Simulation summary

Q: What does rev-vdW-DF2 give for tetragonal lithium chloride in I4/mmm, #139?
A: The density is 1.749 g/cc and the lattice parameter along the a axis is 3.503 angstrom.
Measurements on LiCl (rock-salt, Fm-3m) find a density of 2.068 g/cm³ (298 K).